## gaseous ZnCl2(SMe2), name: dichloro(dimethyl sulfide)zinc
binary-encounter-Bethe (BEB) theory on G0W0 levels//ωB97X-D3(BJ) results
remark: not checked against measurements
total electron-impact ionization cross section at 100 eV: 18.8 Å²
total electron-impact ionization cross section at 200 eV: 15.1 Å²
total electron-impact ionization cross section at 500 eV: 9.07 Å²
total electron-impact ionization cross section at 1000 eV: 5.61 Å²

## gas-phase dissociation CrO2(NEtMe)2⁻ → CrO2(NEtMe) + NEtMe⁻
ωB97M-V//ωB97X-D3(BJ) results
remark: not checked against measurements; the double hybrid and the other functionals disagree
dissociation energy at 0 K: 3.80 eV

## a-SiO2 (4.1 OH/nm²), Si atom (in C2H7O3Si; bonded to 3 O, and to O of the surface) of the adsorbed product of the step O-Si(OMe)3* + H2O → O-Si(OH)(OMe)2* + MeOH (earlier: Si(OMe)4 binds at O-H and loses OMe as MeOH), coverage 0.69 per nm²
r2SCAN ΔSCF on r2SCAN+rVV10 geometries results
remark: its lab check passed, but had no case like this; one small patch, and a learned potential made the glass; the surface is metastable, as it has a lower form; the product may have lower forms
core-level Si 2p3/2 binding energy (from the vacuum level of the adsorbate-free surface, calibrated to one measured line): 108.19 eV
core-level Si 2p3/2 binding-energy shift (relative to the substrate's own line): -0.67 eV
initial-state part of the Si 2p3/2 shift (relative to the substrate's own line): -0.97 eV
final-state (screening) part of the Si 2p3/2 shift (relative to the substrate's own line): 0.30 eV

## PbZrO3 in Pbam, Cr on Zr's site
r2SCAN with HSE06 band edges results
remark: a charge may not be stable; this method missed its lab check on levels
zero phonon line (electron capture at charge 0): 2.63 eV
relaxation energy (electron capture at charge 0): 1.03 eV
mean phonon energy (electron capture at charge 0): 69 meV
lower bound on the Huang Rhys factor (electron capture at charge 0): 15.1
classical barrier to nonradiative capture (electron capture at charge 0): 0.62 eV
emission width at 300 K (electron capture at charge 0): 0.67 eV

## the gas-phase silylation BBr3 + SiH2Cl2 → BBr2SiHCl2 + HBr
ωB97M-V//ωB97X-D3(BJ) results
remark: not checked against measurements
activation enthalpy at 298 K (from separated reactants, singlet path): 153.0 kJ/mol

## bare (110) face of W, one impact of a neutral 75 eV Ar atom, incident along the normal, on a line that passes 0.87 Å from W at the top and 0.84 Å from W 2.1 Å below the top, slab at 0 K, depths below the host's highest atom, negative above it
r2SCAN molecular dynamics results
remark: one trajectory, not a mean
gain in potential energy (at 113.4 fs): 30.60 eV
gain in potential energy (at 700 fs): 10.76 eV

## Zr diffusion along the coincidence interface of Mo(001) with TiN(001), matched at 8:9 surface cells, rotated by 45°, TiN strained by -0.7% and -0.7%
RPBE results
remark: the same calculation in r2SCAN missed its lab check; an idealized interface
activation energy including any defect formation (along [010]): 3.08 eV
activation energy including any defect formation (along [-100]): 3.08 eV
activation energy in the easiest direction minus the bulk's: -0.82 eV
activation energy in the easiest direction minus the bulk's, plus the segregation energy: -2.23 eV

## reaction SiHCl3* → SiHCl2* + Cl* on Si-terminated PtSi(011) (axes b < a < c) precovered with 6.3 Cl per nm², 1.58 nm² cell
RPBE//rev-vdW-DF2 results
remark: not checked against measurements; the layer rearranges into a higher form than its reference, and a lower one may exist
reaction energy (each species adsorbed separately): 2.18 eV

## ordered Mg0.5Zn0.5O in No. 26, W replacing Zn, an ordered alloy
HSE06 results
remark: spin-orbit coupling matters here, and is left out; less sure for a partly filled d or f shell; the host's gap may be too narrow
transition level above valence band (+4/+3): 1.10 eV
transition level below conduction band (+4/+3): 2.76 eV
transition level above valence band (+3/+2): 2.02 eV
transition level below conduction band (+3/+2): 1.85 eV

## diamond cubic silicon in No. 227, Se–Zn defect pair (Se_Si–Zn_Si), charge +1, spin 1/2, about Cs symmetry, nucleus: Zn with 3 Si at 2.33 to 2.40 Å and 1 Se at 2.62 Å, part of the defect, 2.4 Å from the atom with the most spin
HSE06 results
remark: probably depends on the cell's size; the isotropic part lacks core polarization
isotropic ⁶⁷Zn hyperfine coupling a: -22.6 MHz
axial ⁶⁷Zn hyperfine coupling b (A∥ = a + 2b): 10.3 MHz

## bare NiSi(010), in the setting Pnma, whose b is the shortest axis, surface Si atom (bonded to 4 Ni and Si, and to Cl of the adsorbate; level with the adsorbate-free surface's top heavy atom) beside intact adsorbed AlMeCl2, coverage 0.89 per nm²
PBEsol ΔSCF on r2SCAN+rVV10 geometries results
remark: its lab check passed, but had no case like this; the thin slab distorts; the surface is metastable, as it has a lower form; at best metastable, as a reacted form is lower
core-level Si 2p3/2 binding energy (from the Fermi level, calibrated to one measured line): 100.10 eV
core-level Si 2p3/2 binding-energy shift (relative to the substrate's own line): 0.34 eV

## (10-10)-oriented β-Si3N4 with 4.5 NH2 and 4.5 NH surface species per nm², band of the wag of NH2 bonded to Si (mixed with the bend of NH bonded to Hf and Si; motion of the slab's own bonds; the lower in wavenumber of 2 such; one mode per cell) at the reacting site after the step N-H* + HfCl4 → N-HfCl3* + HCl, 1.3 nm² cell
r2SCAN+rVV10 results
remark: the product may have lower forms
share of the named motion in the band: 55 %